oxygen vacancy near the a-La$_2$O$_3$/a-HfO$_2$ interface, 3.2 Å from interface 1 in a-HfO$_2$, coordinated by 4 Hf / HSE06 hybrid DFT (remark: one site in one model; a metastable level; this method missed its lab check) / vertical transition level relative to the a-La$_2$O$_3$ valence band maximum, q = +1 → 0: 4.32 eV / structural relaxation energy after vertical charging, q = +1 to q = 0: 0.97 eV / vertical transition level relative to the a-La$_2$O$_3$ valence band maximum, q = 0 → +1: 2.26 eV / structural relaxation energy after vertical charging, q = 0 to q = +1: 1.09 eV / offset ΔQ of the potential energy minima in the configuration coordinate diagram, +1/0: 4.3 amu^½ Å